Q: What does r2SCAN+rVV10 give for IF7 [Aea2]?
A: The magnetic moment is 0.0 μB per atom.

Q: What does PBEsol against the same mixture give for the barium holmium oxide Ba3Ho2O6 [R-3c, #167] (compare: mixture)?
A: The energy in PBEsol above the mixture of its competing phases is 18 meV per atom.

Q: What does GGA-PBE give for ferroelectric SnPS3?
A: The magnetic moment is 0.0 μB per atom.

Task: estimate the PBEsol+DMFT at 600 K with a fixed double counting, paramagnetic result for antiperovskite Cr3GaN (double counting: fixed, kelvin: 600).
Answer: paramagnet's gap by DMFT 0.0 eV, mass enhancement by DMFT 1.6, electronic heat capacity coefficient γ by DMFT, per formula unit 19.6 mJ/(mol K²), paramagnet's largest lasting local moment along one axis by DMFT 0.6 μB and largest instantaneous local moment along one axis by DMFT 2.09 μB

Task: estimate the r²SCAN result for the gadolinium cobalt carbide GdCoC2 [Amm2, #38].
Answer: largest atomic moment 6.97 μB, magnetisation 1.66 T, size of the spin polarisation at Fermi level 32 % and lead of parallel spins over the best other order 2 meV per magnetic atom

Q: What does r²SCAN give for the cesium lithium cadmium telluride CsLiCd2Te3 [Pmm2, #25]?
A: The magnetic moment is 0.0 μB per atom.

Task: estimate the PBE+U result for the actinium magnesium vanadium oxide Ac2MgVO6 [Pmna, #53].
Answer: magnetic moment 0.0 μB per atom

Q: What does GGA-PBE give for Ta4B2N3 [P-6m2, #187]?
A: The formation energy is -0.9 eV per atom.